DFT results

PBE+D3(BJ) predicts that a 2D sheet of MoSeTe [#160] (4 layers) (remark: doubtful) has a work function of 5.32 eV.
r2SCAN gives CaBi₂O₆ [#31] a me* of 0.85 m0.
PBEsol+D3(BJ) gives Cd₂HgZnTe₄ [#5] a hole effective mass (harmonic mean over directions) of 0.128 m0.
LDA predicts that a neutral carbon monovacancy (VC) (site 1 of 3) in Si₂CGe [#8] (36-atom cell) has an average DOS within approximately ±0.4 eV of the Fermi level of 0.140 states/eV per atom.